Computed values

orthorhombic La2Y2O4TeSe (Amm2, orthorhombic), biaxial ε∥ = +2%, (001) plane
functional: GGA-PBEsol
elastic strain energy: 8.793 meV per atom
average in-plane stress (tensile positive): 3.522 GPa

rhombohedral Ba3Sc4O9 (R-3, rhombohedral), biaxial ε∥ = +1.5%, (11-20) plane
functional: GGA-PBEsol
elastic strain energy: 5.289 meV per atom
average in-plane stress (tensile positive): 3.904 GPa

Mg3ZnO4 (Pmm2), +3% biaxial strain in the (001) plane, other dimensions held
functional: WC
elastic strain energy: 17.50 meV per atom
average in-plane stress (tensile positive): 7.829 GPa

Ca3Sb2S4Te2 (R-3m), +1.5% biaxial strain in the (0001) plane, other dimensions held
functional: r2SCAN+D3(BJ)
elastic strain energy: 4.293 meV per atom
average in-plane stress (tensile positive): 1.697 GPa

Cu2InGaTe4 (I-42m), +0.5% biaxial strain in the (001) plane
functional: LDA
elastic strain energy: 0.277 meV per atom
average in-plane stress (tensile positive): 0.309 GPa

rhombohedral Pb2Cd2S3Se (R-3m, rhombohedral), +1.2% shear deformation between [1-100] and [0001]
functional: r²SCAN
elastic strain energy: 0.372 meV per atom
τ: 0.415 GPa

theta-aluminum oxide, uniaxially strained by -1.5% along [010]
functional: SevenNet-0 (machine-learned potential)
elastic strain energy: 2.113 meV per atom
tension-positive uniaxial stress: -4.710 GPa

triclinic Li2ScTlS2Se2 (P1, triclinic), uniaxially strained by -0.75% along [010]
functional: GGA-PBEsol
elastic strain energy: 0.069 meV per atom
tension-positive uniaxial stress: -0.119 GPa